Calculated properties

PBEsol on HSE06 geometries predicts that the complex formed by the F interstitial and the F interstitial in bixbyite In$_2$O$_3$ (charge -1, spin 1/2, about C1 symmetry, nucleus: In with 6 O at 2.07 to 2.21 Å, 2.13 Å from the atom with the most spin) (remark: the isotropic part lacks core polarization) has a ¹¹⁵In isotropic hyperfine constant of -101 MHz and a ¹¹⁵In dipolar hyperfine coupling T (A∥ = A$_{iso}$ + 2T) of -1.90 MHz. PBEsol on HSE06 geometries predicts that N on O's site next to a vacancy of O in InGaZnO4 (P2/m) (Ga and Zn ordered in rows, charge 0, spin 1/2, on the O site with 2 Ga and 2 Zn at a mean 1.99 Å and the O site with 2 Ga and 2 Zn at a mean 2.03 Å, about C1 symmetry, nucleus: In with 6 O at 2.15 to 2.23 Å, 3.64 Å from the atom with the most spin) (remark: this charge is never the stable one; the isotropic part lacks core polarization) has a ¹¹⁵In isotropic hyperfine constant of 125 MHz and a ¹¹⁵In dipolar hyperfine coupling T (A∥ = A$_{iso}$ + 2T) of 1.87 MHz.